DFT results

[DFT-PBEsol] LiGeTaO5 (space group C2/c): energy of formation = -2.34 eV/atom
[DFT-r2SCAN] AlIn3P2N2 (space group Cmm2): energy of formation = -0.27 eV/atom